First-principles data

ωB97X-D3(BJ) gives the transition state of the gas-phase silylation Ru(C2H5)Cp(CO)2 + SiH4 → Ru(C2H5)(SiH3)(CO)2 + CpH (singlet path) an imaginary frequency ν‡ (absolute value) of 975 1/cm, a length of the additional Ru-H bond between the two reactants of 1.71 Å, a Mayer bond index of the additional Ru–H bond joining the two reactants of 0.42 and a sum of Hirshfeld atomic charges Σq over the fragment from reactant 1 of 0.11 e.